* gas-phase reaction Cu[MeC(NMe)2] + Cl → Cu(CH₃NC(CH₂)NCH₃) + HCl, Me-amd: N,N'-dimethylacetamidinate: transition-state theory with Eckart tunneling on r2SCAN-D4//ωB97X-D3(BJ) (remark: not checked against measurements; the pair may be trapped as a complex) log₁₀ of the rate coefficient in cm³ molecule⁻¹ s⁻¹ at 100 °C in the high-pressure limit -9.4, log₁₀ of the rate coefficient in cm³ molecule⁻¹ s⁻¹ at 200 °C in the high-pressure limit -9.3, log₁₀ of the rate coefficient in cm³ molecule⁻¹ s⁻¹ at 300 °C in the high-pressure limit -9.3, log₁₀ of the rate coefficient in cm³ molecule⁻¹ s⁻¹ at 400 °C in the high-pressure limit -9.3
* single Ti atom inserted into an amorphous SiCN:H network with 21 at.% H, charge +2, Fermi level at the gap centre, ⟨lowest-energy site⟩ averaged over the simulation cells: HSE06 on r2SCAN geometries (remark: not checked against measurements; the glass is a bond-switching model; the guest binds to a flaw of the glass in some cells) solution energy relative to a free Ti atom -5.29 eV
* N substituting for O near the interface of Al₂O₃ on GaN(0001), 4.7 Å into the amorphous Al2O3 from interface 1, the Ga face, (0001), of GaN against Al2O3, at a site bonded to 3 Al, Fermi level at the VBM of GaN, against N2 molecules and O2 molecules: HSE06 hybrid DFT (remark: one site in one model; not checked against measurements) formation energy, charge state +1 5.14 eV, formation energy, charge state 0 5.31 eV, formation energy, charge state -1 6.35 eV
* bare Ta(110), ordered monolayer of the sulfonic acid C8H18O3S (R-SO3H → RSO3* + ½ H2, R = octyl), 5.21 molecules per nm², 2 per cell: optB88-vdW on rev-vdW-DF2 geometries (remark: not checked against measurements; noisy by about 0.05 eV) bare-surface work function Φ0 4.99 eV